Simulation summary

According to r2SCAN+rVV10 shifted to the HSE06 gap, Ba3 P1 Sb2 (No. 189) has a n_⊥c (λ = 589 nm) of 2.88 and a n_c(589 nm) of 4.81. At the r2SCAN shifted to the HSE06 gap level, LiCaVO4 (Cmcm) shows a refractive index for 589 nm light polarised parallel to the a-axis of 1.88, a refractive index at 589 nm for light polarized along b of 1.94 and a n_c(589 nm) of 1.96. According to r2SCAN+U shifted to the HSE06 gap, Fe3 O8 V1 Zn2 (No. 12) has a refractive index at 589 nm at 46° to the c axis of 2.32, a refractive index at 589 nm for light polarized along b of 2.43 and a refractive index at 589 nm for light polarized at 11° to a of 3.15. According to r2SCAN shifted to the HSE06 gap, Am1 Ge1 O8 P2 (No. 12) has a refractive index at 589 nm for light polarized along b of 1.89, a refractive index at 589 nm for light polarized at 34° to a of 1.89 and a refractive index at 589 nm at 29° to the c axis of 2.09. At the r2SCAN+rVV10 shifted to the HSE06 gap level, Hg1 Np1 O8 Te2 (No. 12) shows a RI at 589 nm (almost normal to the bc plane) of 2.02, a refractive index at 589 nm for light polarized along b of 2.03 and a refractive index at 589 nm at 7° to the c axis of 2.12. According to r2SCAN shifted to the HSE06 gap, Ba1 Ca1 Li2 P2 (No. 164) has a n_⊥c (λ = 589 nm) of 3.08 and a n_c(589 nm) of 3.48. At the r2SCAN+U+rVV10 shifted to the HSE06 gap level, Cs3VBr7 (P4/mbm) shows a n_⊥c (λ = 589 nm) of 2.30 and a n_c(589 nm) of 2.12. According to r2SCAN+U shifted to the HSE06 gap, Cl2 Cs2 F4 U1 (No. 12) has a refractive index at 589 nm at 24° to the c axis of 1.55, a refractive index at 589 nm for light polarized along b of 1.57 and a refractive index at 589 nm for light polarized at 20° to a of 1.61. According to r2SCAN+rVV10 shifted to the HSE06 gap, Br4 Ca1 Ge1 (No. 12) has a RI at 589 nm (almost normal to the bc plane) of 2.14, a refractive index at 589 nm at 3° to the c axis of 2.21 and a refractive index at 589 nm for light polarized along b of 2.24. At the r2SCAN shifted to the HSE06 gap level, Ba2 Ca1 F12 Zn3 (No. 166) shows a n_⊥c (λ = 589 nm) of 1.51 and a n_c(589 nm) of 1.52. According to r2SCAN shifted to the HSE06 gap, silver(I) hexafluoroantimonate (AgSbF6) (No. 148) has a n_⊥c (λ = 589 nm) of 1.50 and a n_c(589 nm) of 1.52. At the r2SCAN+rVV10 shifted to the HSE06 gap level, C7H6BNO2 (No. 14) shows a refractive index at 589 nm for light polarized at 24° to a of 1.53, a refractive index at 589 nm for light polarized along b of 1.88 and a refractive index at 589 nm at 25° to the c axis of 2.09. At the r2SCAN shifted to the HSE06 gap level, F3 K2 O4 S1 Sb1 (No. 19) shows a refractive index for 589 nm light polarised parallel to the a-axis of 1.62, a refractive index at 589 nm for light polarized along b of 1.58 and a n_c(589 nm) of 1.62. At the r2SCAN+rVV10 shifted to the HSE06 gap level, RbMnThS4 (P-1) shows a refractive index at 589 nm at 16° to the c axis of 2.41, a refractive index n at 7° from [010] (λ = 589 nm) of 2.90 and a refractive index at 589 nm for light polarized at 9° to a of 3.62. At the r2SCAN shifted to the HSE06 gap level, Ba3 Ca2 Ge2 N6 (No. 15) shows a refractive index at 589 nm at 32° to the c axis of 2.40, a refractive index at 589 nm for light polarized along b of 2.43 and a refractive index at 589 nm for light polarized at 21° to a of 2.44. At the r2SCAN+U shifted to the HSE06 gap level, Cl6 Li1 Na2 Ni1 (No. 1) shows a refractive index n at 22° from [010] (λ = 589 nm) of 0.88, a refractive index at 589 nm at 56° to the c axis of 1.66 and a refractive index at 589 nm for light polarized at 40° to a of 2.13.